First-principles data

At the r²SCAN+SOC level, the (100) surface of Y2Pd2In (P4/mbm) (3.8 Å film) shows an electronic DOS in a window of about ±0.2 eV centered on the Fermi energy of 0.695 states/eV per atom.